MnInAl2 (I4/mmm, tetragonal) / DFT-PBEsol (remark: without LO-TO splitting) / highest optical phonon frequency at Γ: 322 cm⁻¹
Ag4Cd2SiGeS8 (Pm, monoclinic), biaxially strained by +2% in the (001) plane / SevenNet-0 (machine-learned potential) / strain energy: 3.309 meV per atom / mean in-plane stress (negative in compression): 1.168 GPa